Simulation summary

formula & space group & case & functional & remark & result \\
\hline
BaCaMgAu2 & I-4m2 & neutral Au vacancy, 25-atom cell & DFT-r2SCAN & - & average outward movement of the atoms coordinating the defect site 0.071 Å; maximum host-atom displacement 0.225 Å \\
Fe7Al4Ge6 & No. 229 & Mn_Fe center (6-fold site), site fraction 1/14 & DFT-PBEsol & doubtful & net spin magnetic moment per cell 17.86 Bohr magnetons \\